Simulation summary

ωB97M-V/SMD//B3LYP-D4 run on Si–Si cleavage step in silicon wet etching by aqueous HF2⁻ with NH4⁺ (cluster model SiH2(OH)-SiH3), reactants plus 3 explicit H2O, preformed etchant complex conc. 1 M, associative mechanism (remark: this method missed its lab check; no saddle was found, so a constrained structure stands in for it) finished: electronic energy of TS1 (Si–F bond formation and 2 H transfers) relative to the separated reactants = 24.6 kJ/mol
ωB97M-V/SMD//B3LYP-D4 run on the aqueous cleavage of the Si-Si bond of SiH(SiH3)2-SiH3 (a cluster model of silicon) by F⁻, 3 further explicit waters, etchant at 1 mol/L, associative path (remark: this method missed its lab check; no saddle was found, so a constrained structure stands in for it) finished: electronic energy ΔE of the first TS (formation of the silicon-fluorine bond) with the isolated reactants as zero = -5.7 kJ/mol, second-transition-state electronic energy ΔE measured from the isolated reactants (Si–Si bond scission) = 46.4 kJ/mol
ωB97M-V/SMD//B3LYP-D4 run on Hf–O bond cleavage by HCl in the hafnium silicate cluster model Hf(OH)3-OSi(OH)3 in aqueous solution, extra explicit H2O: 3, etchant: 1 mol/L, preassociated, pathway: metal binds incoming ligand first (remark: this method missed its lab check; includes the metal's uptake of water; the metal may hold too few waters; forms with a further bridge, which can be much lower, were left out) finished: electronic energy ΔE of the first TS (formation of the hafnium-chlorine bond) with the isolated reactants as zero = -139.3 kJ/mol, electronic energy ΔE of the third TS (rupture of the Hf–O bond) measured from the isolated reactants = -108.5 kJ/mol
ωB97M-V/SMD//B3LYP-D4 run on reaction of the NH2O⁻ anion with SiH(GeH3)2–GeH3 (model compound for SiGe) that cleaves the Si–Ge linkage in water, explicit solvation by 3 further H2O, 1 mol dm⁻³ etchant, by an associative mechanism (remark: this method missed its lab check; no saddle was found, so a constrained structure stands in for it) finished: electronic energy ΔE of the first TS (formation of the silicon-oxygen bond) with the isolated reactants as zero = -18.4 kJ/mol, second-step (Si–Ge bond scission) transition-state electronic energy relative to the reactants at infinite separation = -20.9 kJ/mol
ωB97M-V/SMD//B3LYP-D4 run on the aqueous cleavage of the Ge-O bond of GeH(GeH3)2-OH (a cluster model of germanium) by H3PO4, 3 further explicit waters, etchant at 1 mol/L, associative path (remark: this method missed its lab check; no saddle was found, so a constrained structure stands in for it) finished: electronic energy ΔE of the first TS (formation of the germanium-oxygen bond) with the isolated reactants as zero = -7.8 kJ/mol
ωB97M-V/SMD//B3LYP-D4 run on aqueous Si(NH2)3-N(CH3)SiH3 + HF + H3O⁺ reaction (Si–N cleavage, SiCN cluster model), reactants plus 3 explicit H2O, preformed etchant complex conc. 1 M, associative mechanism (remark: this method missed its lab check; no saddle was found, so a constrained structure stands in for it) finished: electronic energy ΔE of the first TS (formation of the silicon-oxygen bond) with the isolated reactants as zero = -104.3 kJ/mol
ωB97M-V/SMD//B3LYP-D4 run on wet-etch step in which HF in water breaks the Ge-O bond of Ge(OH)F2-OSiH3 (cluster model of the oxide formed on SiGe), explicit solvation by 3 further H2O, 1 mol dm⁻³ etchant, by an associative mechanism (remark: this method missed its lab check) finished: electronic energy of TS1 (Ge–F bond formation and 2 H transfers) relative to the separated reactants = -38.5 kJ/mol, electronic energy of formation of the first intermediate (adduct) from the isolated reactants = -84.1 kJ/mol, ΔE_TS2 vs. isolated reactants, Ge-O formation + H transfer = -59.5 kJ/mol, INT2 (adduct) electronic energy relative to infinitely separated reactants = -103.5 kJ/mol, electronic energy of TS3 (2 H transfers) relative to the separated reactants = -73.1 kJ/mol, ΔE(IM3, adduct) relative to separated reactants = -85.1 kJ/mol
ωB97M-V/SMD//B3LYP-D4 run on the aqueous cleavage of the Si-N bond of SiF3-N(SiH3)2 (a cluster model of silicon nitride) by HF, 6 further explicit waters, etchant at 1 mol/L, associative path (remark: this method missed its lab check; no saddle was found, so a constrained structure stands in for it) finished: electronic energy of the first transition state (Si–F bond formation with hydrogen transfer) with respect to the isolated reactants = -26.7 kJ/mol